DFT results

1. Si6H22N2O6P2 (P2_1/c): MACE-MPA-0+D3(BJ) (machine-learned potential) (remark: doubtful: it relaxed to a cell whose proportions differ from the given one's by over 8%) isotropic shear modulus μ (Hill approximation) 6.02 GPa, Young's modulus E in the Hill approximation 15.69 GPa, ν_VRH 0.304